Relaxed structures from a DFT study of N on O's site next to interstitial Zn in ZnO (P63mc)

They can include metastable forms and reference structures, such as a clean host or a free molecule. Learned potentials proposed many of the starting structures, and made any amorphous part.

A periodic cell (NO149Zn151, charge +1), relaxed in HSEsol:
301
Lattice="16.0773 0 0 -8.0386 13.9233 0 0 0 15.5023" pbc="T T T"
Zn 3.117 1.792 0.034
Zn 12.816 1.882 0.006
Zn -1.656 4.691 0.004
Zn -3.224 7.419 0.007
Zn 3.22 7.425 0.003
Zn -4.803 10.156 0.006
Zn 8.041 10.226 0.023
Zn 0.003 13.003 0.003
Zn -7.584 13.801 0.89
O 0.025 1.773 1.941
O 6.584 13.045 1.872
O 3.245 1.878 2.017
O 6.436 1.855 1.964
O 9.648 1.858 1.958
O 12.858 1.861 1.971
O -1.601 4.625 1.965
O 1.604 4.631 1.965
O 8.039 4.642 1.962
O 11.251 4.642 1.959
O 4.832 4.652 1.963
O -3.213 7.425 1.97
O 0.003 7.425 1.957
O 3.219 7.436 1.967
O 6.432 7.424 1.96
O 9.647 7.428 1.962
O -4.829 10.225 1.963
O -1.606 10.212 1.958
O 1.621 10.217 1.956
O 4.85 10.238 1.962
O 8.041 10.193 1.985
O -3.227 12.992 1.957
O 0.013 12.993 1.967
O 3.26 13.001 1.957
O -6.501 13.042 2.26
Zn 4.846 0.923 2.599
Zn 8.042 0.929 2.579
Zn 11.243 0.934 2.587
Zn 14.436 0.966 2.636
Zn 0.004 3.688 2.567
Zn 3.234 3.742 2.595
Zn 6.433 3.712 2.581
Zn 9.642 3.714 2.581
Zn 12.852 3.725 2.588
Zn -1.6 6.496 2.579
Zn 1.609 6.499 2.578
Zn 4.825 6.502 2.583
Zn 8.039 6.494 2.582
Zn 11.253 6.497 2.58
Zn -3.212 9.287 2.582
Zn 0.008 9.286 2.569
Zn 3.229 9.297 2.578
Zn 6.426 9.26 2.597
Zn 9.662 9.269 2.602
Zn -4.831 12.078 2.591
Zn -1.605 12.068 2.578
Zn 1.631 12.071 2.575
Zn 4.881 12.095 2.553
Zn 1.715 1.045 2.807
Zn 8.02 11.943 2.772
O 8.043 0.929 4.541
O 11.257 0.929 4.547
O 0 3.696 4.531
O 6.43 3.714 4.546
O 9.647 3.713 4.544
O 12.863 3.713 4.548
O -1.602 6.495 4.54
O 1.611 6.496 4.541
O 4.824 6.502 4.545
O 8.038 6.499 4.545
O 11.255 6.496 4.542
O -3.217 9.285 4.545
O 0.007 9.284 4.532
O 3.229 9.292 4.54
O -1.606 12.072 4.542
O 1.624 12.07 4.537
O 4.857 12.087 4.513
O 4.825 0.926 4.567
O 14.469 0.928 4.577
O 3.218 3.719 4.561
O 6.436 9.282 4.558
O 9.647 9.285 4.565
O -4.821 12.068 4.568
O 1.616 0.958 4.709
O 8.02 12.047 4.684
Zn -1.601 10.211 5.149
Zn -0.023 1.876 5.24
Zn 3.262 1.887 5.238
Zn 6.442 1.859 5.166
Zn 9.645 1.858 5.165
Zn 12.849 1.866 5.182
Zn -1.603 4.642 5.159
Zn 1.603 4.642 5.164
Zn 4.83 4.65 5.171
Zn 8.038 4.641 5.165
Zn 11.251 4.643 5.165
Zn -3.213 7.423 5.154
Zn 0.004 7.43 5.156
Zn 3.217 7.432 5.158
Zn 6.43 7.419 5.171
Zn 9.648 7.417 5.166
Zn -4.817 10.213 5.183
Zn 1.612 10.212 5.155
Zn 4.83 10.226 5.16
Zn 8.038 10.168 5.239
Zn -6.417 12.986 5.218
Zn -3.211 12.991 5.184
Zn 0.01 12.995 5.152
Zn 3.23 12.993 5.155
Zn 6.418 13.009 5.244
O 6.435 1.859 7.128
O 9.645 1.857 7.127
O 12.858 1.858 7.14
O -1.607 4.639 7.123
O 1.605 4.643 7.128
O 4.823 4.643 7.133
O 8.036 4.641 7.128
O 11.25 4.64 7.126
O -3.217 7.42 7.116
O 0.002 7.428 7.119
O 3.218 7.428 7.123
O 6.429 7.425 7.133
O 9.644 7.419 7.127
O -1.599 10.208 7.112
O 1.611 10.212 7.118
O 4.824 10.218 7.124
O 0.007 12.999 7.116
O 3.225 12.994 7.119
O -0.009 1.861 7.192
O 3.219 1.863 7.188
O -4.821 10.212 7.151
O 8.034 10.206 7.19
O -6.428 12.989 7.187
O -3.215 12.992 7.151
O 6.429 12.999 7.195
Zn 8.039 0.928 7.745
Zn 11.246 0.927 7.745
Zn 9.643 3.713 7.747
Zn 12.858 3.72 7.744
Zn -1.605 6.501 7.734
Zn 1.609 6.503 7.741
Zn 11.255 6.495 7.744
Zn -3.2 9.274 7.727
Zn 0.006 9.282 7.74
Zn 3.214 9.283 7.739
Zn -1.592 12.06 7.73
Zn 1.611 12.067 7.734
Zn 1.61 0.927 7.783
Zn 4.838 0.931 7.757
Zn 14.453 0.939 7.788
Zn 0 3.732 7.767
Zn 3.215 3.731 7.766
Zn 6.43 3.714 7.752
Zn 4.82 6.498 7.751
Zn 8.036 6.494 7.751
Zn 6.414 9.272 7.763
Zn 9.652 9.265 7.753
Zn -4.816 12.064 7.785
Zn 4.811 12.061 7.773
Zn 8.043 12.065 7.799
O 4.822 0.942 9.717
O 8.03 0.929 9.71
O 11.242 0.931 9.709
O 14.452 0.935 9.748
O -0.002 3.727 9.729
O 3.211 3.716 9.726
O 6.424 3.714 9.716
O 9.639 3.714 9.711
O 12.852 3.718 9.707
O -1.605 6.501 9.697
O 1.608 6.502 9.705
O 4.819 6.493 9.715
O 8.032 6.494 9.715
O 11.251 6.497 9.708
O -3.195 9.269 9.69
O 0.005 9.281 9.704
O 3.213 9.28 9.704
O 6.421 9.274 9.726
O 9.636 9.264 9.714
O -1.59 12.057 9.693
O 1.608 12.064 9.698
O 4.814 12.062 9.736
O 1.599 0.914 9.76
O -4.818 12.061 9.766
O 8.043 12.07 9.78
Zn -0.01 1.87 10.325
Zn 3.214 1.861 10.338
Zn 6.431 1.862 10.342
Zn 9.634 1.86 10.329
Zn 12.836 1.87 10.334
Zn 4.82 4.64 10.342
Zn 8.032 4.638 10.332
Zn 11.243 4.643 10.329
Zn -1.623 4.652 10.317
Zn 1.613 4.654 10.334
Zn -3.214 7.417 10.319
Zn 0 7.426 10.323
Zn 3.213 7.426 10.327
Zn 6.425 7.414 10.338
Zn 9.641 7.409 10.336
Zn -4.815 10.164 10.279
Zn -1.601 10.206 10.323
Zn 1.608 10.211 10.322
Zn 4.814 10.198 10.333
Zn 8.034 10.188 10.327
Zn -3.176 13.01 10.287
Zn 0.006 12.996 10.321
Zn 3.199 13.002 10.324
Zn 6.413 13.001 10.335
Zn -6.421 12.994 10.386
O -4.812 10.12 12.243
O -0.04 1.895 12.292
O 3.193 1.853 12.302
O 6.414 1.858 12.305
O 9.627 1.861 12.294
O 12.83 1.871 12.299
O 4.812 4.635 12.307
O 8.025 4.638 12.296
O 11.235 4.644 12.294
O -1.64 4.659 12.281
O 1.619 4.651 12.298
O -3.22 7.407 12.283
O 0 7.426 12.29
O 3.216 7.426 12.292
O 6.422 7.416 12.304
O 9.634 7.414 12.3
O -1.609 10.211 12.29
O 1.609 10.212 12.29
O 4.821 10.197 12.299
O 8.03 10.188 12.303
O -3.149 13.022 12.253
O 0.012 13.003 12.285
O 3.194 13.008 12.288
O 6.397 13.007 12.319
O -6.399 12.951 12.412
Zn -4.659 11.958 12.719
Zn 7.966 12.029 12.85
Zn 4.805 0.938 12.932
Zn 8.022 0.931 12.916
Zn 11.228 0.937 12.915
Zn 14.436 0.957 12.895
Zn 3.213 3.708 12.94
Zn 6.423 3.712 12.921
Zn 9.631 3.715 12.912
Zn 12.841 3.728 12.914
Zn -0.017 3.774 12.863
Zn -1.609 6.507 12.911
Zn 1.609 6.507 12.915
Zn 4.813 6.489 12.92
Zn 8.029 6.487 12.918
Zn 11.248 6.496 12.913
Zn -3.191 9.247 12.915
Zn 0.002 9.281 12.907
Zn 3.206 9.274 12.914
Zn 6.419 9.26 12.925
Zn 9.644 9.263 12.916
Zn 4.773 12.05 12.874
Zn -1.573 12.064 12.916
Zn 1.6 12.064 12.911
Zn 1.564 1.029 12.965
Zn -6.211 12.916 14.613
O -4.646 11.934 14.733
O -0.029 3.843 14.84
O 4.755 12.034 14.85
O 4.789 0.925 14.896
O 8.018 0.93 14.882
O 11.231 0.933 14.882
O 14.422 0.953 14.878
O 3.204 3.681 14.905
O 6.422 3.71 14.885
O 9.633 3.717 14.878
O 12.844 3.728 14.882
O -1.614 6.524 14.874
O 1.614 6.511 14.88
O 4.821 6.491 14.886
O 8.033 6.499 14.883
O 11.243 6.507 14.881
O -3.195 9.259 14.875
O 0.005 9.283 14.872
O 3.213 9.277 14.879
O 6.441 9.294 14.892
O 9.636 9.297 14.883
O -1.583 12.062 14.877
O 1.597 12.063 14.876
O 8.039 12.105 14.899
N 1.49 0.856 14.965
Zn -0.044 2.031 15.332
Zn 6.297 12.987 15.368
Zn 6.401 1.854 15.499
Zn 9.619 1.865 15.496
Zn 4.809 4.626 15.5
Zn 8.024 4.641 15.5
Zn 1.63 4.664 15.501
Zn 11.228 4.652 15.497
Zn 0.002 7.431 15.494
Zn 6.426 7.423 15.498
Zn 9.634 7.43 15.499
Zn -1.601 10.207 15.494
Zn 1.606 10.208 15.494
Zn 4.815 10.183 15.5
Zn -3.181 12.996 15.497
Zn 3.175 13.006 15.497
